Calculated properties

When (Mg, Nb) co-doped layered hexagonal GaN with 25% Mg and 12.5% Nb on the cation sites, layers held flat (zero pressure, one Ga30Mg12Nb6N48 SQS) is calculated with r2SCAN+rVV10 (remark: not checked against measurements), the energy relative to the wurtzite phase is 206.3 meV per formula unit.
When rock salt AlN with Ca on 4.17% of the cation sites and Ti on 4.17% of the cation sites (stress-free, one quasi-random Al44Ca2Ti2N48 cell) is calculated with HSE06 on r2SCAN+rVV10 geometries (remark: the same calculation in r2SCAN+rVV10 missed its lab check), the energy relative to the wurtzite phase is 283.5 meV per formula unit.